Simulation summary

Formula, Case, Method, Remark, d(Ir–C) at the transition state for the bond being cleaved [angstrom], "ν_imag of the transition state (magnitude, slab frozen) [cm-1]", net charge on the adsorbate at the saddle point (Bader partitioning) [e], Zero-point energy correction to the forward activation energy [eV]
reaction Ir(acac)(CO)2* → Ir(acac)(CO)* + CO* on Ir(111), acac: acetylacetonate, rev-vdW-DF2, -, 2.91, 33, -0.07, -0.02
the reaction Ir(EtCp)* → Ir* + (EtCp)* on Al/Ir-terminated IrAl(110), -, rev-vdW-DF2, "the barrier may be too low, as DFT didn't follow the whole path; a much lower path may exist; DFT didn't follow the whole path", 2.64, 142, -1.60, -0.11